| crystal | space group | method | G-modulus [GPa] | Young's modulus E [GPa] | transverse contraction ratio | density [g/cm^3] | bulk modulus B [GPa] | universal anisotropy index (5G_V/G_R + K_V/K_R − 6) |
|---|---|---|---|---|---|---|---|---|
| indium chromium vanadium oxide InCr2VO6 | R3 | r²SCAN+U | 94.0 | 246 | 0.31 | 5.77 | 212 | 0.10 |
| cobalt indium fluoride CoInF5 | C2/c | r²SCAN+U | 35.7 | 95.7 | 0.34 | 4.68 | 98.0 | 3.4 |
| intermetallic V12Rh3Ga | Pmmm | r2SCAN meta-GGA | 106 | 275 | 0.29 | 7.69 | 221 | 0.25 |
| Rb2VOF5 | I4mm | r2SCAN meta-GGA | 8.1 | 21.4 | 0.32 | 3.56 | 20.0 | 0.06 |